First-principles data

Calculations on the reaction MoH2Cp2* + O* → MoH2(Cp)* + cyclo[CH(O)CHCHCHCH]* on Mo(110) with optB88-vdW//rev-vdW-DF2 (remark: this method puts whole depositions too far uphill) yield a reaction energy (each species adsorbed separately) of -0.32 eV. With r²SCAN+rVV10, we obtain for the reaction Ta(NMe2)5 → Ta(NMe2)4* + NMe2* (Ta(NMe2)5 = pentakis(dimethylamido)tantalum) at a full inhibitor layer of bis(dimethylamino)dimethylsilane (bound by SiMe2(NMe2)2 → SiC6H17N2* + ½ H2; 1.9 per nm²), less one molecule per cell, on Ru(0001) (clean surface) (cell footprint 1.57 nm²) (remark: not checked against measurements; the inhibitors move aside, over an unknown barrier) a reaction energy (from the separated reactants to the adsorbed products) of -1.31 eV. Calculations on the reaction O-H* + MoCl5 → O-MoCl4* + HCl at a full inhibitor layer of methanesulfonic acid (bound by MeSO3H + OH* → CH3SO3* + H2O; 3.4 per nm²) on amorphous SiO2 with 4.1 OH per 100 Å² of surface (cell footprint 1.45 nm²) with optB88-vdW//r²SCAN+rVV10 (remark: not checked against measurements; one patch of a glass that a learned potential made; the slab has a lower form) yield a reaction energy (from the separated reactants to the adsorbed products) of 1.42 eV and a reaction energy (from the separated reactants to the separated products) of 1.02 eV.